[HSEsol] sulvanite-type copper niobium sulfide, uniaxial ε_[001] = +2%, ε⊥ = 0: calculated band-gap energy = 2.6 eV